Computed values

The reaction O-Cu(acac)* + H2 → O-CuH* + Hacac (co-reactant's ligand exchange; following O-H* + Cu(acac)2 → O-Cu(acac)* + Hacac; the grafted Cu is bonded to one O of the surface) on α-cristobalite SiO2(101) with 4.9 single silanols per nm² (1.63 nm² cell) was studied in HSE06-D3(BJ)//r²SCAN+rVV10 (remark: not checked against measurements), where its adsorption energy before reaction (negative if bound) equals -0.05 eV, its reaction energy (from the separated reactants to the separated products) equals 1.48 eV, its reaction energy (from the separated reactants to the adsorbed products, before desorption) equals 0.38 eV and its desorption energy of the gaseous product equals 1.10 eV.